a free-standing (001) film of 4 cation layers cut from tetragonal (P42/nmc) ZrO2 (indexed on a 3.6 × 3.6 × 5.2 Å cell, with 2 × (O replaced by 2 F) on each face per 26 Å² cell) was studied in r2SCAN+rVV10 (remark: not checked against measurements; the film left that phase as it relaxed, and what it became depends on the search), where its Δd_1,2/d_bulk (cation layers counted from the surface, average of both surfaces) equals 4.5 % and its Δd_2,3/d_bulk (cation layers counted from the surface, average of both surfaces) equals -6.3 %.